DFT results

We ran DFT-LDA on MoN [P63/mmc] and found that its density of states within about 0.4 eV of the Fermi level is 0.429 states/eV per atom.
When neutral antisite aluminum on the tantalum sublattice in tetragonal Ti$_2$TaAl$_5$ [P4/mmm] (32-atom supercell, referenced to the pure elements) is calculated with PET-OMAD-S (machine-learned potential), the formation energy is -0.23 eV.
We ran DFT (PBE) on the (110) surface of MgO [F-43m] (6.4 Å film) and found that its electron affinity is 2.56 eV. Experimentally, MgO (Fm-3m) has an electron affinity of 0.85 eV.
When the (010) facet of monoclinic Al$_3$PAsSb [Cm] (4.1 Å thick) is calculated with DFT-LDA (remark: doubtful: it includes the strain energy of another functional's geometry), the surface energy is 0.71 J/m2.
We ran PBE+D3 on CrB-type strontium monosilicide and found that its density of states within about 0.2 eV of the Fermi level is 0.377 states/eV per atom.
We ran DFT (PBEsol) on the (010) facet of monoclinic Cu$_2$NiSn [P2$_1$/m] (4.3 Å thick) and found that its work function is 4.62 eV.
We ran DFT (PBE) on orthorhombic Ag$_2$Co$_2$AlGaO$_6$ [Pmm2] (remark: not the ground state) and found that its mean distance from Al to its 5 nearest neighbours is 1.878 Å.
When a two-dimensional crystal of rhombohedral BiAsSeTe$_2$ [R3m] (1 monolayer) is calculated with MACE-MPA-0+D3(BJ) (machine-learned potential), the formation energy is -0.09 eV/atom.
When trigonal AuCoAs$_2$ [P$\bar{3}$m1] is calculated with DFT (PBE), the density of states within about 0.2 eV of the Fermi level is 0.717 states/eV per atom, the mean Fermi velocity is 3.939 10⁵ m/s, the shear modulus (Hill average) is 11.91 GPa, the Young's modulus (Hill average) is 34.48 GPa, the elastic constant C11 is 146.9 GPa and the elastic constant C12 is 101.5 GPa.
We ran r2SCAN meta-GGA on rhombohedral In$_2$Al$_3$As$_5$ [R3m] and found that its calculated widest gap near the Fermi level is 1.253 eV and its calculated gap between filled and empty levels is 1.253 eV.
When a nanosheet of Sb2SSeTe [R3m] (1 layer) is calculated with DFT-LDA (remark: doubtful), the ionization energy is 5.57 eV.
We ran DFT (PBEsol) on the (11-20) surface of Li2Si [R-3m] (4.3 Å film) and found that its surface energy is 0.66 J/m2.
When strontium incorporated on the yttrium sublattice (7-fold site) in monoclinic LaY$_2$LuO$_6$ [Pm] (1-in-6 replacement) is calculated with DFT (PBEsol), the net spin moment of the cell is 1 μB and the largest spin moment on one atom is 0.370 μB.
We ran r2SCAN meta-GGA on orthorhombic SiGe [Pmma] and found that its calculated smallest direct gap is 0.834 eV.
When gold incorporated on the zinc sublattice in orthorhombic MgZnGeO$_4$ [Imma] (1-in-4 replacement) is calculated with SCAN (remark: doubtful: it includes the strain energy of another functional's geometry), the substitution energy is 5.40 eV.
When orthorhombic SnSiGe$_2$O$_8$ [Pmmm] is calculated with DFT-LDA (remark: doubtful: it includes the strain energy of another functional's geometry), the formation energy is -2.17 eV/atom.